We ran r2SCAN+rVV10 on a single Cu adatom on the Mo(110) surface whose outermost layer is one-quarter Sb (remark: a lower site may have been missed; the added element's arrangement is assumed) and found that its shortest distance to an Mo atom at the transition state of the lowest-barrier hop is 2.40 Å, its adatom height at the transition state of the easiest hop, relative to the clean surface's outermost atom is 1.72 Å, its q_Bader at the saddle point of the easiest hop is -0.10 e and its magnitude of the adatom's Hirshfeld magnetic moment (spin only) at the easiest hop's transition state is 0.00 μ_B.